Sr4IrO6 [R-3c], (10-11) surface, ending in O over 2 Sr, from the bulk band edges; r2SCAN meta-GGA; ionization potential (IP) 2.13 eV
Lu2WO6 [P212121], W on Lu's site, site 4a at 0.01 0.1 0.47; HSE06 hybrid DFT; transition level ε(2-/3-) measured from the VBM 4.51 eV; transition level ε(2-/3-) measured down from the CBM 0.45 eV
4H-SiC, complex formed by Ge replacing Si and a Si vacancy defect; r2SCAN meta-GGA (remark: Ge_Si–v_Si(-4) may not be converged; Ge_Si–v_Si can rearrange into a lower defect; at or just beyond a band edge in HSE06); transition level ε(3-/4-) measured from the VBM 2.80 eV
(110)-oriented monoclinic K3BP2 surface [C2/c, monoclinic], outermost layer P, subsurface K; r²SCAN+rVV10; offset of occupied surface levels above the VB edge 0.12 eV; direction-averaged surface stress (tensile positive) -0.1 N/m